r2SCAN with HSE06 band edges gives Va_O in ferroelectric lithium tantalate (No. 161) (remark: further charges may be stable) a number of unpaired electrons in the +2 charge state of 0.00, a number of unpaired electrons in the +1 charge state of 1 and a number of unpaired electrons in the 0 charge state of 0.00. r2SCAN+rVV10 with HSE06 band edges gives Va_Cd in cadmium tin phosphide chalcopyrite (remark: further charges may be stable) a number of unpaired electrons in the +2 charge state of 0.00, a number of unpaired electrons in the +1 charge state of 1 and a number of unpaired electrons in the -2 charge state of 0.00. r2SCAN with HSE06 band edges gives Ar_i in anatase titania (No. 141) a number of unpaired electrons in the +2 charge state of 0.00, a number of unpaired electrons in the +1 charge state of 1 and a number of unpaired electrons in the 0 charge state of 0.00. r2SCAN with HSE06 band edges gives Mg_Y in LuY3O6 (No. 5) (Wyckoff 4c, x = 0.0, y = 0.28, z = 0.25) a number of unpaired electrons in the +1 charge state of 0.00, a number of unpaired electrons in the 0 charge state of 1 and a number of unpaired electrons in the -1 charge state of 0.00. r2SCAN with HSE06 band edges predicts that Va_Ir in iridium(IV) sulfide (IrS2) (No. 62) (Wyckoff 4c, x = 0.3, y = 0.25, z = 0.06) (remark: further charges may be stable) has a number of unpaired electrons in the -1 charge state of 2, a number of unpaired electrons in the -2 charge state of 1 and a number of unpaired electrons in the -3 charge state of 0.00. r2SCAN+rVV10 with HSE06 band edges gives Eu on Sc's site in Sc2GeSe4 (Fd-3m) a number of unpaired electrons in the 0 charge state of 6 and a number of unpaired electrons in the -1 charge state of 7. r2SCAN with HSE06 band edges predicts that La_Ba in Ruddlesden–Popper Ba3Zr2O7 (reduced coordinates (0, 0, 0.19), position 4e) (remark: further charges may be stable) has a number of unpaired electrons in the +1 charge state of 0.00 and a number of unpaired electrons in the 0 charge state of 1. r2SCAN with HSE06 band edges predicts that N on S's site in KNbS2 (P63/mmc) has a number of unpaired electrons in the 0 charge state of 1 and a number of unpaired electrons in the -1 charge state of 0.00. r2SCAN with HSE06 band edges gives interstitial Au in hexagonal La2O3 (P-3m1) (remark: further charges may be stable) a number of unpaired electrons in the +3 charge state of 0.00, a number of unpaired electrons in the +2 charge state of 1, a number of unpaired electrons in the +1 charge state of 0.00 and a number of unpaired electrons in the -1 charge state of 0.00. r2SCAN with HSE06 band edges predicts that Co_Al in κ-aluminium oxide (position 4a, x/a = 0.18, y/b = 0.66, z/c = 0.01) has a number of unpaired electrons in the +1 charge state of 1, a number of unpaired electrons in the 0 charge state of 0.00, a number of unpaired electrons in the -1 charge state of 3 and a number of unpaired electrons in the -2 charge state of 2. r2SCAN with HSE06 band edges predicts that Va_Ga in strontium gallate (SrGa2O4) (No. 14) (reduced coordinates (0.3, 0.59, 0.89), position 4e) has a number of unpaired electrons in the +3 charge state of 0.00, a number of unpaired electrons in the +2 charge state of 1, a number of unpaired electrons in the +1 charge state of 0.00, a number of unpaired electrons in the 0 charge state of 1, a number of unpaired electrons in the -1 charge state of 0.00 and a number of unpaired electrons in the -2 charge state of 1. r2SCAN with HSE06 band edges gives O_i in ferroelectric LN (remark: further charges may be stable) a number of unpaired electrons in the +2 charge state of 0.00, a number of unpaired electrons in the +1 charge state of 1, a number of unpaired electrons in the 0 charge state of 0.00 and a number of unpaired electrons in the -2 charge state of 0.00. r2SCAN with HSE06 band edges predicts that Si on Al's site in ScAlN2 (Pmc21) has a number of unpaired electrons in the +1 charge state of 0.00, a number of unpaired electrons in the 0 charge state of 1 and a number of unpaired electrons in the -1 charge state of 0.00. r2SCAN+rVV10 with HSE06 band edges gives N_Se in ordered MgTe0.5Se0.5 (No. 156) (remark: further charges may be stable) a number of unpaired electrons in the 0 charge state of 1 and a number of unpaired electrons in the -1 charge state of 0.00. r2SCAN with HSE06 band edges gives O_i in brannerite-type magnesium metavanadate (No. 12) a number of unpaired electrons in the +3 charge state of 1, a number of unpaired electrons in the +2 charge state of 0.00, a number of unpaired electrons in the +1 charge state of 1, a number of unpaired electrons in the 0 charge state of 0.00 and a number of unpaired electrons in the -2 charge state of 0.00. r2SCAN with HSE06 band edges predicts that Y_i in NaYRuH6 (No. 216) (remark: further charges may be stable) has a number of unpaired electrons in the +3 charge state of 0.00, a number of unpaired electrons in the +2 charge state of 1 and a number of unpaired electrons in the +1 charge state of 2.